Computed values

According to DFT (r2SCAN), GeScTa₆ [Cmcm] has an energy relative to competing phases of 40 meV atom⁻¹, an energy of cohesion of 7.17 eV atom⁻¹ and a N(E_F) of 0.99 per eV per atom.